Simulation summary

With MS1, we obtain for cubic Cu4As6N12O (No. 217) a net spin moment of 0.17 μB/atom. Calculations on trigonal Cd5ZnS4Te2 (No. 156) with GAM (remark: without LO-TO splitting) yield a maximum zone-center phonon frequency (no LO-TO splitting) of 291 cm⁻¹. Calculations on monoclinic Cd2Sn2SiO8 (No. 12) with PBEsol+D3 yield an electron effective mass m* of 0.21 m₀. Calculations on monoclinic WSe3O12 (No. 5) (ε_[001] = -2%, uniaxial) with DFT-PBEsol yield a strain energy of 2.944 meV per atom and a uniaxial stress (+ tensile, − compressive) of -4.519 GPa. With hybrid DFT (HSE06), we obtain for tetragonal Li2CuCl3 (No. 139) an electron effective mass m* of 0.39 m₀. Calculations on tetragonal FeIr2Zn (No. 123) (biaxial ε∥ = +1%, (001) plane) with TPSS yield a density of states N(E) averaged over approximately EF ± 0.4 eV of 0.795 states/eV per atom and a maximum spin magnetic moment on a single atom of 2.436 μ_B. Calculations on ZrPtSi3 (P2/m) (on the lattice of ZrNiSi3) with DFT (r2SCAN) yield a computed energy gap of 0.00 eV. With hybrid DFT (HSE06), we obtain for trigonal Ni2AuSn2 (No. 156) a density of states N(E) averaged over approximately EF ± 0.2 eV of 0.275 states/eV per atom. Calculations on monoclinic Fe3Ge5Se2Te6 (No. 8) with DFT-PBEsol yield a density of states N(E) averaged over approximately EF ± 0.4 eV of 0.659 states/eV per atom, a spin polarization near EF of -32.57 % and a maximum spin magnetic moment on a single atom of 2.063 μ_B. With LAK, we obtain for trigonal Ga4N2AsSb (No. 156) a computed energy gap of 0.00 eV. With DFT (r2SCAN), we obtain for tetragonal Rh3Cu2Ag2 (No. 107) a density ρ of 10.93 g/cm^3 and an avg. NN distance rNN of 2.632 Å. Calculations on rhombohedral graphite (carbon) (ε_[0001] = +2%, uniaxial) with rev-vdW-DF2 yield a strain energy of 0.319 meV per atom and a uniaxial stress (+ tensile, − compressive) of 0.710 GPa. Calculations on orthorhombic ordered FeCoPd2As1.5P0.5 (No. 42) (+1.2% [010]/[001] shear strain) with BEEF-vdW yield a computed energy gap of 0.00 eV. Calculations on Fe6BSi2 (P-62m) (+3% biaxial strain in the (0001) plane) with WC yield a net spin moment of 1.34 μB/atom. Calculations on orthorhombic HfTa2Ir3Zn6 (No. 35) with DFT-PBEsol yield a Debye temperature derived from elastic moduli of 274.8 K. Calculations on orthorhombic Zr2PdPtGe2 (No. 26) with MACE-MPA-0 (machine-learned potential) yield a ΔEf of -0.96 eV/atom. Calculations on SnZn3 (Pm-3m) (on the lattice of SnNi3) with DFT-PBEsol yield a bulk modulus B0 of 307 GPa. Calculations on BaCa4Te3Se2 (Cm) with DFT-PBEsol yield a reciprocal of the direction-averaged inverse hole effective mass of 0.364 m₀. With DFT-PBEsol, we obtain for rhombohedral Pb7SSe5Te (No. 160) (remark: doubtful: the gap is so narrow that the bands may be inverted) an electron effective mass m* of 0.11 m₀. With HSE06+BSE, we obtain for tetragonal FrK2NbO4 (No. 121) a lowest direct exciton binding energy of 0.816 eV, an E_opt (first bright exciton) of 4.260 eV and a refractive index at 589 nm including excitonic effects of 1.794. Calculations on tetragonal LuNiSi (No. 109) with hybrid DFT (HSE06) yield a ΔEf of -0.82 eV/atom. Calculations on cubic MoFeIrGe (No. 216) with PET-OMat-S (machine-learned potential) (remark: not the ground state) yield a lowest zone-center optical phonon frequency (negative if imaginary) of 140.8 cm⁻¹. With DFT (r2SCAN), we obtain for orthorhombic IrCo6Ag5 (No. 65) a net spin moment of 1.06 μB/atom. With BLYP, we obtain for Ca2Co3As4 (P4mm) a density of states N(E) averaged over approximately EF ± 0.2 eV of 0.488 states/eV per atom, a spin polarization near EF of 14.07 % and a maximum spin magnetic moment on a single atom of 0.514 μ_B.